First-principles data

Y3ScIn4B4N12 [P3m1]
functional: DFT-PBEsol
V/N: 12.4 Å³/atom

LaIr₃Si₂ [P6/mmm], (0001) in-plane biaxial strain of -2%
functional: DFT-r2SCAN
remark: doubtful
D(E) averaged from about 0.2 eV below to about 0.2 eV above E_F: 0.323 states/eV per atom